Relaxed structures from a DFT study of Zr on Si's site at the 90° Shockley partial in Si (Fd-3m)

They can include metastable forms and reference structures, such as a clean host or a free molecule. Learned potentials proposed many of the starting structures, and made any amorphous part.

The defect in the dipole's cell (Si575Zr), relaxed in r2SCAN:
576
Lattice="18.8433 -18.9121 -0.0004 21.0148 18.9121 -0.0003 0 0 15.3992" pbc="T T T"
Si 16.442 -13.006 0.026
Si 23.082 -12.995 0.043
Si 18.658 -12.215 0.029
Si 25.254 -12.16 0.042
Si 11.921 -9.868 0.018
Si 25.221 -9.827 0
Si 7.474 -6.66 0.041
Si 9.703 -5.791 0.039
Si 35.329 2.729 0.038
Si 30.703 3.333 0.01
Si 30.702 5.761 0.026
Si 32.932 6.64 0.023
Si 26.251 9.056 0.005
Si 28.492 9.853 0.022
Si 21.755 12.203 0.023
Si 17.34 12.989 0.02
Si 23.97 12.991 0.038
Si 21.009 -16.155 0.082
Si 16.53 -15.368 0.052
Si 9.695 -3.374 0.062
Si 5.069 -2.752 0.094
Si 31.724 -2.736 0.051
Si 37.912 -0.399 0.121
Si 35.629 0.366 0.098
Si 8.648 2.897 0.128
Si 4.341 3.565 0.093
Si 17.256 15.331 0.057
Si 23.874 15.352 0.072
Si 19.423 16.16 0.061
Si 4.744 -0.396 0.242
Si 2.489 0.4 0.159
Si 31.012 -0.469 0.525
Si 9.095 0.619 0.527
Si 11.361 0.63 1.428
Si 28.902 -0.64 1.626
Si 15.738 -0.396 1.715
Si 13.144 -3.476 1.827
Si 28.596 -2.939 1.84
Si 15.443 -2.742 1.833
Si 22.367 -0.389 1.832
Si 17.998 0.396 1.798
Si 24.609 0.408 1.825
Si 18.279 2.746 1.836
Si 11.775 2.912 1.789
Si 13.989 3.599 1.813
Si 15.312 -12.215 1.946
Si 21.936 -9.854 1.923
Si 15.288 -9.844 1.92
Si 28.518 -9.795 1.878
Si 17.519 -9.06 1.916
Si 24.13 -9.051 1.92
Si 10.81 -9.032 1.944
Si 30.732 -6.782 1.873
Si 17.55 -6.697 1.883
Si 24.142 -6.712 1.89
Si 13.08 -5.857 1.877
Si 19.781 -5.905 1.885
Si 26.343 -5.949 1.874
Si 32.895 -5.932 1.912
Si 26.391 -3.62 1.856
Si 32.847 -3.587 1.932
Si 19.884 -3.546 1.857
Si 22.117 -2.741 1.863
Si 24.952 2.751 1.87
Si 20.517 3.546 1.862
Si 27.251 3.492 1.875
Si 14.05 5.939 1.853
Si 20.628 5.905 1.883
Si 27.328 5.867 1.906
Si 29.589 6.626 1.938
Si 16.252 6.717 1.862
Si 22.862 6.694 1.9
Si 9.685 6.801 1.868
Si 29.605 9.03 1.946
Si 16.27 9.066 1.884
Si 22.897 9.057 1.922
Si 11.901 9.814 1.875
Si 18.476 9.846 1.91
Si 25.129 9.841 1.936
Si 18.441 12.196 1.937
Si 20.638 12.998 1.948
Si 17.689 -16.148 1.981
Si 19.887 -15.355 1.995
Si 13.086 -13.025 1.95
Si 19.78 -13 1.958
Si 21.977 -12.206 1.96
Si 10.824 -6.626 1.952
Si 6.318 -5.89 1.971
Si 6.247 -3.517 2.006
Si 34.994 -2.754 1.973
Si 8.467 -2.651 2.022
Si 39.019 0.405 2.027
Si 31.944 2.668 1.978
Si 5.44 2.767 2.028
Si 34.174 3.515 1.965
Si 7.568 3.661 2.04
Si 7.507 5.992 1.972
Si 25.107 12.212 1.96
Si 20.539 15.354 1.979
Si 22.736 16.147 2
Si 1.415 -0.405 2.069
Si 34.592 -0.412 2.072
Si 5.814 0.421 2.19
Si 32.297 0.324 2.266
Si 8.091 -0.312 2.384
Si 12.37 -0.304 3.426
Si 28.005 0.325 3.608
Si 14.66 0.407 3.609
Si 12.021 -2.647 3.743
Si 19.082 -0.399 3.736
Si 25.727 -0.399 3.708
Si 14.992 2.751 3.732
Si 10.772 3.761 3.739
Si 18.636 -9.843 3.846
Si 25.221 -9.827 3.849
Si 20.85 -9.051 3.844
Si 27.418 -9.052 3.807
Si 14.167 -9.048 3.841
Si 14.194 -6.668 3.807
Si 20.877 -6.692 3.814
Si 27.418 -6.734 3.798
Si 29.637 -6.056 3.794
Si 16.447 -5.902 3.803
Si 23.091 -5.89 3.813
Si 29.645 -3.754 3.769
Si 16.545 -3.539 3.766
Si 23.191 -3.534 3.789
Si 18.806 -2.751 3.779
Si 25.412 -2.746 3.776
Si 21.343 0.403 3.774
Si 28.389 2.67 3.786
Si 21.607 2.755 3.787
Si 17.212 3.547 3.758
Si 23.87 3.539 3.806
Si 17.316 5.905 3.787
Si 23.97 5.903 3.825
Si 10.777 6.067 3.781
Si 12.994 6.749 3.782
Si 19.535 6.695 3.808
Si 26.225 6.668 3.84
Si 12.995 9.071 3.803
Si 19.569 9.052 3.833
Si 21.784 9.847 3.846
Si 15.19 9.851 3.813
Si 15.16 12.189 3.828
Si 21.008 -16.153 3.928
Si 16.564 -15.347 3.903
Si 16.458 -12.987 3.875
Si 23.081 -12.994 3.891
Si 18.673 -12.202 3.878
Si 25.254 -12.16 3.891
Si 11.928 -9.848 3.868
Si 7.473 -6.658 3.891
Si 9.704 -5.791 3.889
Si 9.694 -3.374 3.912
Si 31.78 -2.885 3.895
Si 5.071 -2.75 3.942
Si 35.721 0.41 3.947
Si 35.367 2.767 3.896
Si 30.725 3.403 3.87
Si 4.34 3.566 3.94
Si 30.713 5.812 3.874
Si 32.951 6.666 3.873
Si 26.254 9.05 3.86
Si 28.492 9.857 3.872
Si 21.754 12.207 3.871
Si 17.342 12.997 3.861
Si 23.97 12.994 3.886
Si 17.249 15.348 3.889
Si 23.876 15.353 3.919
Si 19.428 16.157 3.907
Si 37.972 -0.396 3.959
Si 2.494 0.402 3.998
Si 8.646 2.899 3.978
Si 4.747 -0.394 4.086
Si 31.333 -0.612 4.244
Si 9.091 0.62 4.377
Si 11.356 0.63 5.278
Si 29.151 -0.602 5.401
Si 15.736 -0.395 5.56
Si 17.996 0.4 5.638
Si 11.772 2.912 5.639
Si 28.516 -9.796 5.73
Si 30.727 -6.773 5.734
Si 17.558 -6.688 5.733
Si 24.165 -6.691 5.74
Si 13.082 -5.853 5.728
Si 19.79 -5.898 5.734
Si 26.372 -5.919 5.721
Si 26.442 -3.581 5.7
Si 13.144 -3.473 5.677
Si 19.898 -3.539 5.706
Si 28.661 -2.88 5.676
Si 15.442 -2.74 5.682
Si 22.137 -2.737 5.713
Si 22.458 -0.392 5.694
Si 24.752 0.386 5.696
Si 24.99 2.74 5.726
Si 18.277 2.75 5.683
Si 20.516 3.547 5.707
Si 27.294 3.464 5.739
Si 13.986 3.601 5.662
Si 14.048 5.941 5.701
Si 20.627 5.905 5.73
Si 16.252 6.714 5.715
Si 22.86 6.696 5.746
Si 9.684 6.8 5.719
Si 16.274 9.059 5.739
Si 11.896 9.82 5.732
Si 17.705 -16.138 5.835
Si 19.9 -15.347 5.847
Si 13.107 -12.991 5.803
Si 19.79 -12.991 5.81
Si 15.332 -12.196 5.797
Si 21.987 -12.197 5.811
Si 15.298 -9.829 5.77
Si 21.947 -9.842 5.774
Si 10.814 -9.024 5.796
Si 17.529 -9.049 5.766
Si 24.143 -9.035 5.77
Si 10.825 -6.62 5.803
Si 32.919 -5.996 5.774
Si 6.317 -5.887 5.82
Si 32.873 -3.672 5.789
Si 35.005 -2.773 5.825
Si 31.988 2.731 5.806
Si 34.214 3.556 5.818
Si 27.346 5.851 5.762
Si 7.506 5.992 5.823
Si 29.597 6.641 5.794
Si 29.607 9.042 5.798
Si 22.896 9.059 5.769
Si 18.475 9.849 5.757
Si 25.128 9.843 5.784
Si 18.443 12.202 5.782
Si 25.106 12.214 5.808
Si 20.641 12.998 5.798
Si 20.543 15.353 5.828
Si 22.739 16.149 5.847
Si 6.247 -3.515 5.856
Si 8.466 -2.651 5.872
Si 1.435 -0.401 5.914
Si 34.74 -0.415 5.918
Si 32.501 0.413 5.915
Si 39.052 0.416 5.875
Si 5.438 2.767 5.877
Si 7.566 3.661 5.89
Si 5.811 0.42 6.04
Si 8.088 -0.313 6.233
Si 12.368 -0.304 7.275
Si 28.336 0.282 7.541
Si 14.659 0.408 7.455
Si 16.547 -3.537 7.613
Si 23.211 -3.527 7.635
Si 18.807 -2.748 7.622
Si 25.445 -2.747 7.63
Si 12.02 -2.646 7.593
Si 19.082 -0.398 7.566
Si 25.914 -0.421 7.597
Si 21.344 0.404 7.593
Si 14.991 2.752 7.579
Si 21.609 2.756 7.627
Si 17.211 3.548 7.608
Si 23.873 3.54 7.642
Si 10.77 3.759 7.59
Si 17.315 5.907 7.64
Si 10.776 6.065 7.632
Si 12.993 6.746 7.632
Si 16.465 -12.98 7.729
Si 23.085 -12.988 7.743
Si 18.679 -12.197 7.73
Si 25.258 -12.152 7.741
Si 11.934 -9.838 7.72
Si 18.64 -9.837 7.696
Si 25.229 -9.815 7.7
Si 14.173 -9.041 7.692
Si 20.855 -9.046 7.694
Si 27.428 -9.033 7.658
Si 7.471 -6.654 7.741
Si 14.196 -6.663 7.657
Si 20.885 -6.687 7.662
Si 27.431 -6.707 7.653
Si 29.65 -5.997 7.654
Si 16.45 -5.899 7.652
Si 23.101 -5.885 7.662
Si 9.703 -5.789 7.74
Si 29.641 -3.674 7.652
Si 31.834 -2.902 7.739
Si 28.46 2.661 7.662
Si 30.766 3.426 7.723
Si 30.733 5.83 7.72
Si 23.97 5.904 7.667
Si 19.535 6.696 7.654
Si 26.225 6.669 7.682
Si 32.966 6.68 7.729
Si 12.996 9.067 7.653
Si 19.569 9.052 7.679
Si 26.254 9.052 7.705
Si 15.195 9.836 7.674
Si 21.784 9.847 7.695
Si 28.49 9.861 7.723
Si 15.17 12.168 7.701
Si 21.755 12.206 7.721
Si 17.349 12.988 7.712
Si 23.97 12.994 7.736
Si 17.262 15.338 7.741
Si 21.011 -16.15 7.783
Si 16.574 -15.339 7.757
Si 9.693 -3.373 7.763
Si 5.071 -2.75 7.792
Si 38.017 -0.388 7.806
Si 35.788 0.428 7.818
Si 35.379 2.778 7.756
Si 8.645 2.897 7.828
Si 4.344 3.57 7.792
Si 23.877 15.354 7.768
Si 19.436 16.159 7.757
Si 31.862 -0.593 7.855
Si 4.748 -0.394 7.939
Si 2.497 0.405 7.853
Si 9.088 0.619 8.228
Si 11.355 0.63 9.129
Si 15.736 -0.395 9.403
Si 13.143 -3.474 9.527
Si 19.897 -3.54 9.549
Si 15.442 -2.741 9.53
Si 22.439 -0.391 9.502
Si 17.996 0.398 9.475
Si 24.724 0.389 9.491
Si 18.279 2.748 9.529
Si 11.772 2.911 9.489
Si 20.517 3.548 9.55
Si 13.986 3.599 9.512
Si 15.299 -9.829 9.622
Si 21.941 -9.849 9.625
Si 28.517 -9.793 9.58
Si 10.812 -9.027 9.649
Si 17.529 -9.05 9.617
Si 24.136 -9.046 9.622
Si 30.726 -6.768 9.584
Si 17.558 -6.688 9.582
Si 24.149 -6.706 9.594
Si 32.914 -5.985 9.629
Si 13.08 -5.855 9.578
Si 19.79 -5.899 9.582
Si 26.352 -5.943 9.582
Si 26.397 -3.614 9.573
Si 28.606 -2.94 9.606
Si 22.136 -2.738 9.554
Si 24.983 2.741 9.558
Si 27.284 3.468 9.576
Si 14.048 5.939 9.551
Si 20.627 5.907 9.577
Si 27.342 5.853 9.599
Si 29.594 6.638 9.639
Si 16.252 6.714 9.572
Si 22.861 6.696 9.592
Si 9.684 6.802 9.568
Si 29.606 9.038 9.645
Si 16.273 9.06 9.603
Si 22.896 9.059 9.618
Si 11.897 9.823 9.576
Si 18.478 9.842 9.607
Si 25.128 9.843 9.631
Si 18.448 12.191 9.632
Si 20.643 12.997 9.65
Si 17.699 -16.142 9.694
Si 19.895 -15.35 9.701
Si 13.11 -12.993 9.661
Si 19.786 -12.995 9.663
Si 15.333 -12.196 9.651
Si 21.982 -12.202 9.663
Si 10.824 -6.622 9.654
Si 6.317 -5.888 9.673
Si 32.884 -3.657 9.675
Si 6.245 -3.516 9.708
Si 35.021 -2.781 9.674
Si 8.465 -2.65 9.723
Si 28.989 -0.647 9.677
Si 34.788 -0.423 9.747
Si 32.592 0.443 9.736
Si 39.057 0.414 9.743
Si 31.994 2.74 9.658
Si 5.438 2.768 9.729
Si 34.22 3.555 9.682
Si 7.566 3.661 9.74
Si 7.506 5.993 9.673
Si 25.106 12.214 9.658
Si 20.547 15.352 9.679
Si 22.742 16.149 9.698
Si 1.438 -0.401 9.771
Si 5.806 0.42 9.895
Si 8.086 -0.313 10.086
Si 30.957 -0.594 11.006
Si 12.371 -0.304 11.124
Si 14.663 0.406 11.303
Si 12.021 -2.647 11.443
Si 19.074 -0.4 11.403
Si 21.329 0.404 11.42
Si 14.993 2.751 11.428
Si 10.772 3.761 11.44
Si 18.631 -9.848 11.548
Si 14.162 -9.054 11.543
Si 20.845 -9.055 11.545
Si 27.416 -9.052 11.51
Si 14.191 -6.672 11.507
Si 20.871 -6.698 11.514
Si 27.412 -6.733 11.508
Si 29.632 -6.056 11.517
Si 16.445 -5.905 11.501
Si 23.083 -5.897 11.515
Si 29.63 -3.755 11.535
Si 16.544 -3.541 11.46
Si 23.176 -3.543 11.491
Si 18.804 -2.753 11.467
Si 25.391 -2.755 11.495
Si 31.738 -2.803 11.518
Si 25.644 -0.405 11.483
Si 27.888 0.305 11.517
Si 28.365 2.645 11.514
Si 21.604 2.755 11.471
Si 17.214 3.543 11.457
Si 23.867 3.539 11.483
Si 17.319 5.901 11.491
Si 23.969 5.903 11.512
Si 10.777 6.067 11.481
Si 12.995 6.747 11.48
Si 19.536 6.696 11.505
Si 26.225 6.667 11.527
Si 12.996 9.069 11.5
Si 19.57 9.053 11.533
Si 21.785 9.846 11.545
Si 15.188 9.858 11.533
Si 21.007 -16.155 11.635
Si 16.551 -15.358 11.614
Si 16.453 -12.997 11.583
Si 23.081 -12.995 11.594
Si 18.667 -12.208 11.582
Si 25.253 -12.161 11.593
Si 11.924 -9.859 11.571
Si 25.22 -9.828 11.551
Si 7.473 -6.66 11.592
Si 9.702 -5.791 11.59
Si 9.693 -3.374 11.613
Si 5.069 -2.75 11.645
Si 35.357 2.739 11.624
Si 30.71 3.369 11.582
Si 4.34 3.565 11.644
Si 30.704 5.786 11.559
Si 32.939 6.652 11.58
Si 26.253 9.049 11.552
Si 28.492 9.853 11.575
Si 15.155 12.201 11.569
Si 21.754 12.206 11.573
Si 17.35 12.978 11.557
Si 23.969 12.994 11.587
Si 17.275 15.318 11.588
Si 23.874 15.354 11.621
Si 19.44 16.157 11.607
Si 37.989 -0.396 11.659
Si 2.486 0.4 11.717
Si 35.743 0.382 11.717
Si 8.647 2.898 11.678
Si 4.742 -0.394 11.795
Si 9.092 0.619 12.078
Si 11.36 0.63 12.978
Si 15.74 -0.396 13.253
Si 18.001 0.395 13.325
Si 11.775 2.912 13.338
Si 28.517 -9.797 13.43
Si 30.726 -6.79 13.438
Si 17.543 -6.704 13.432
Si 24.148 -6.704 13.443
Si 13.079 -5.858 13.427
Si 19.773 -5.911 13.433
Si 26.35 -5.931 13.429
Si 19.875 -3.551 13.403
Si 26.41 -3.597 13.417
Si 13.144 -3.476 13.376
Si 28.606 -2.862 13.423
Si 15.444 -2.742 13.379
Si 22.105 -2.746 13.41
Si 29.066 -0.559 13.367
Si 22.333 -0.391 13.376
Zr 31.837 -0.242 13.445
Si 24.559 0.409 13.379
Si 18.28 2.745 13.379
Si 24.945 2.747 13.419
Si 20.518 3.545 13.399
Si 27.249 3.482 13.436
Si 13.989 3.599 13.361
Si 14.05 5.938 13.399
Si 20.628 5.904 13.427
Si 16.254 6.712 13.419
Si 22.862 6.694 13.44
Si 9.684 6.8 13.419
Si 16.274 9.059 13.448
Si 11.902 9.808 13.43
Si 17.693 -16.15 13.543
Si 13.063 -13.07 13.503
Si 19.782 -13 13.512
Si 15.292 -12.239 13.498
Si 21.979 -12.205 13.512
Si 15.278 -9.861 13.47
Si 21.938 -9.852 13.475
Si 17.51 -9.07 13.466
Si 10.809 -9.033 13.497
Si 24.133 -9.045 13.472
Si 10.823 -6.627 13.503
Si 6.317 -5.889 13.522
Si 32.868 -5.89 13.467
Si 32.844 -3.512 13.501
Si 35.05 -2.796 13.515
Si 31.872 2.529 13.493
Si 34.106 3.452 13.518
Si 27.328 5.86 13.457
Si 7.507 5.991 13.523
Si 29.592 6.613 13.493
Si 29.606 9.021 13.497
Si 22.897 9.057 13.467
Si 18.476 9.848 13.461
Si 25.128 9.842 13.48
Si 18.442 12.201 13.49
Si 25.106 12.213 13.507
Si 20.64 12.997 13.502
Si 20.54 15.352 13.535
Si 19.889 -15.355 13.551
Si 6.246 -3.517 13.557
Si 8.466 -2.651 13.573
Si 34.603 -0.501 13.566
Si 1.412 -0.406 13.631
Si 39.016 0.401 13.607
Si 5.44 2.766 13.579
Si 7.567 3.66 13.59
Si 22.736 16.147 13.552
Si 5.811 0.42 13.744
Si 8.089 -0.312 13.935
Si 12.377 -0.304 14.974
Si 27.852 0.303 15.195
Si 14.671 0.406 15.156
Si 29.638 -3.735 15.324
Si 16.539 -3.544 15.314
Si 23.168 -3.547 15.338
Si 18.797 -2.755 15.325
Si 25.38 -2.759 15.331
Si 12.024 -2.647 15.292
Si 19.05 -0.401 15.275
Si 25.614 -0.408 15.281
Si 21.291 0.409 15.307
Si 14.995 2.751 15.279
Si 21.592 2.758 15.331
Si 17.218 3.541 15.308
Si 23.852 3.55 15.345
Si 10.773 3.76 15.289
Si 17.32 5.899 15.339
Si 10.779 6.065 15.331
Si 12.998 6.742 15.331
Si 18.625 -9.854 15.395
Si 14.158 -9.06 15.39
Si 20.839 -9.06 15.394
Si 27.418 -9.048 15.357
Si 14.189 -6.677 15.356
Si 20.865 -6.702 15.362
Si 27.415 -6.729 15.351
Si 29.633 -6.041 15.35
Si 16.441 -5.909 15.352
Si 23.076 -5.901 15.362
Si 28.351 2.636 15.357
Si 23.963 5.911 15.369
Si 19.538 6.693 15.356
Si 26.217 6.678 15.381
Si 12.999 9.061 15.352
Si 19.57 9.051 15.382
Si 21.786 9.843 15.396
Si 15.182 9.871 15.362
Si 15.143 12.219 15.38
